Simulation summary

| Crystal | Space group | Functional | Result |
|---|---|---|---|
| LaNiGa intermetallic | C2/m | r2SCAN | electrons per atom (filled shells, La 5d) 2.2; band centre from the Fermi level (filled shells, La 5d) -2.46 eV; electrons per atom (filled shells, La 4f) 0.2; band centre from the Fermi level (filled shells, La 4f) -1.66 eV; electrons per atom (filled shells, Ni 3d) 8.8; band centre from the Fermi level (filled shells, Ni 3d) -2.17 eV |
| La₂IrSn₄ intermetallic | Amm2 | r2SCAN | electrons per atom (filled shells, Sn 5s) 1.4; band centre from the Fermi level (filled shells, Sn 5s) -7.40 eV; electrons per atom (filled shells, Sn 5p) 2.6; band centre from the Fermi level (filled shells, Sn 5p) -2.52 eV |
| Y₂Ni₃Sn₅ intermetallic | Cmc2₁ | r2SCAN | electrons per atom (filled shells, Y 4d) 2.3; band centre from the Fermi level (filled shells, Y 4d) -3.01 eV; electrons per atom (filled shells, Ni 3d) 8.9; band centre from the Fermi level (filled shells, Ni 3d) -2.35 eV; electrons per atom (filled shells, Sn 5s) 1.4; band centre from the Fermi level (filled shells, Sn 5s) -8.09 eV |
| TaCoRhCu intermetallic | Pmmm | r2SCAN | electrons per atom (filled shells, Cu 3d) 9.6; band centre from the Fermi level (filled shells, Cu 3d) -3.66 eV |
| SrPtZn₁₁ intermetallic | C2/m | r2SCAN | electrons per atom (filled shells, Pt 5d) 9.4; band centre from the Fermi level (filled shells, Pt 5d) -3.71 eV; electrons per atom (filled shells, Zn 3d) 10; band centre from the Fermi level (filled shells, Zn 3d) -7.65 eV |
| La6Ru2Pd | C2/m | r2SCAN | electrons per atom (filled shells, Pd 4d) 9.2; band centre from the Fermi level (filled shells, Pd 4d) -3.73 eV |
| ScNiPdZn | F-43m | r2SCAN | electrons per atom (filled shells, Zn 3d) 10; band centre from the Fermi level (filled shells, Zn 3d) -7.23 eV |
| C₄H₄CdN₁₀ | Pbcn | r2SCAN+rVV10 | electrons per atom (filled shells, Cd 4d) 10; band centre from the valence band top (filled shells, Cd 4d) -7.33 eV; electrons per atom (filled shells, C 2p) 1.9; band centre from the valence band top (filled shells, C 2p) -6.53 eV; electrons per atom (filled shells, N 2p) 3.6; band centre from the valence band top (filled shells, N 2p) -5.12 eV |
| Ba2Ir3CuSn4 | P-4m2 | r2SCAN | electrons per atom (filled shells, Ba 5p) 6.0; band centre from the Fermi level (filled shells, Ba 5p) -13.25 eV; electrons per atom (filled shells, Ir 5d) 8.3; band centre from the Fermi level (filled shells, Ir 5d) -2.25 eV; electrons per atom (filled shells, Cu 3d) 9.8; band centre from the Fermi level (filled shells, Cu 3d) -3.10 eV |
| CoPd₂Al₂ intermetallic | Cmmm | r2SCAN | electrons per atom (filled shells, Co 3d) 8.1; band centre from the Fermi level (filled shells, Co 3d) -2.00 eV; electrons per atom (filled shells, Pd 4d) 9.4; band centre from the Fermi level (filled shells, Pd 4d) -3.24 eV; electrons per atom (filled shells, Al 3p) 2.2; band centre from the Fermi level (filled shells, Al 3p) -4.31 eV |
| Tl2PbMgBr6 | P21/c | r2SCAN+rVV10 | electrons per atom (filled shells, Tl 6s) 2.0; band centre from the valence band top (filled shells, Tl 6s) -3.26 eV; electrons per atom (filled shells, Tl 6p) 0.8; electrons per atom (filled shells, Pb 6s) 2.0; band centre from the valence band top (filled shells, Pb 6s) -6.46 eV; electrons per atom (filled shells, Pb 6p) 1.3 |
| Pd₄AuZn₃ intermetallic | P4/mmm | r2SCAN | electrons per atom (filled shells, Pd 4d) 9.5; band centre from the Fermi level (filled shells, Pd 4d) -2.83 eV; electrons per atom (filled shells, Au 5d) 9.8; band centre from the Fermi level (filled shells, Au 5d) -4.32 eV; electrons per atom (filled shells, Zn 3d) 10; band centre from the Fermi level (filled shells, Zn 3d) -7.22 eV |